Crystal & Symmetry & System & Theory & Remark & Result \\
\hline
MgIr$_2$ & P6$_3$/mmc, No. 194 & - & PBEsol + spin-orbit coupling & - & relative increase in electrical resistivity with temperature at 300 K 0.35 % per K; resistivity ρ at T = 77 K 9.3 μΩ·cm; resistivity of a 8 nm nanowire along the most favorable of the three axes at 300 K 54 μΩ·cm; current-weighted carrier mean free path ℓ (300 K) 3.2 nm; Drude scattering time τ at 300 K 7.5 fs; electronic thermal conductivity LσT at 300 K (Wiedemann–Franz) 15 W/m·K \\
SrCaS6 & C2 & electrons & r2SCAN + spin-orbit coupling & - & S (300 K, doping 1e+18 cm⁻³) -502 μV K⁻¹; S (300 K, doping 1e+19 cm⁻³) -309 μV K⁻¹; S (300 K, doping 1e+20 cm⁻³) -155 μV K⁻¹; S (300 K, doping 1e+21 cm⁻³) -70 μV K⁻¹ \\
Sr$_2$GeTe$_2$S$_2$ & P2$_1$/m, No. 11 & mobile electrons & HSE06 + spin-orbit coupling & - & (S²σ/τ)_max at T = 300 K 5.8 ×10¹⁰ W/(m K² s); (S²σ/τ)_max at T = 600 K 19 ×10¹⁰ W/(m K² s); (S²σ/τ)_max at T = 900 K 35 ×10¹⁰ W/(m K² s) \\
barite-type SrSO$_4$ & - & free holes & HSE06 + spin-orbit coupling & - & S (600 K, doping 1e+18 cm⁻³) 804 μV K⁻¹; S (600 K, doping 1e+19 cm⁻³) 606 μV K⁻¹; S (600 K, doping 1e+20 cm⁻³) 408 μV K⁻¹; S (600 K, doping 1e+21 cm⁻³) 215 μV K⁻¹ \\
Ba$_2$Ta$_2$O$_7$ & Cmcm, No. 63 & free holes & HSE06 + spin-orbit coupling & - & S (300 K, doping 1e+18 cm⁻³) 655 μV K⁻¹; S (300 K, doping 1e+19 cm⁻³) 458 μV K⁻¹; S (300 K, doping 1e+20 cm⁻³) 269 μV K⁻¹; S (300 K, doping 1e+21 cm⁻³) 110 μV K⁻¹ \\
melilite-type Ba$_2$ZnGe$_2$OS$_6$ & - & mobile electrons & HSE06 + spin-orbit coupling & - & (S²σ/τ)_max at T = 300 K subject to abs(S) ≥ 100 μV/K 2.2 ×10¹⁰ W/(m K² s); (S²σ/τ)_max at T = 600 K subject to abs(S) ≥ 100 μV/K 6.2 ×10¹⁰ W/(m K² s); (S²σ/τ)_max at T = 900 K subject to abs(S) ≥ 100 μV/K 16 ×10¹⁰ W/(m K² s) \\
Ca3Cr2O8 & C2 & - & r2SCAN+U and HSE06 & - & electronic part of the relative permittivity (ε$_{el}$) 3.82; phonon contribution to the static permittivity 18.5; optical index n 1.96; double refraction 0.026; below-bandgap Fresnel reflectance 0.104; electronic polarizability α$_e$ 18.8 Å³ per formula unit \\
PdAlCr4S8 & I-4m2 & at 300 K & r²SCAN & - & median free path ℓ of the phonons that carry heat 120 nm; κ-weighted median phonon speed 3.0 km/s; median τ$_{ph}$ (heat carriers) 29 ps \\
NaNdO$_2$ & I4$_1$/amd, No. 141 & - & r²SCAN & without LO-TO splitting & highest phonon wavenumber at q = 0 (without LO–TO splitting) 391 cm-1 \\
Zn(AsF$_6$)$_2$ & P$\bar{1}$, No. 2 & - & r2SCAN+rVV10 & - & mean on-site force constant Φ$_{ii}$ of Zn 157 N/m; mean on-site force constant Φ$_{ii}$ of As 821 N/m; mean on-site force constant Φ$_{ii}$ of F 195 N/m \\
Ga$_4$As$_3$N & P$\bar{4}$3m, No. 215 & evaluated at temperature T = 300 K & r²SCAN & - & percentage ratio of third-order to harmonic forces under classical thermal sampling 16; 100 × τ$_{4ph}$⁻¹/τ$_{total}$⁻¹ for heat-carrying modes 9; tunnelling contribution as a percentage of thermal conductivity 1 \\
ScFe$_6$Ga$_6$ & Immm, No. 71 & - & r²SCAN & - & thermal pressure coefficient along the a axis at 300 K 4.8 MPa/K; thermal pressure coefficient along the b axis at 300 K 4.6 MPa/K; thermal pressure slope ∂P$_{th}$/∂T along c at 300 K 4.8 MPa/K \\